Formula, Symmetry, Case, Method, "Near-Fermi-level density of states (DOS, window half-width ≈ 0.2 eV) [states/eV per atom]", avg. Fermi velocity vF [10⁵ m/s]
W2NiSi, "P4/mmm, #123", -, r2SCAN, 0.540, 4.979
AlB2-type calcium disilicide, "P6/mmm, #191", at 10 GPa, PBEsol, 0.461, 5.994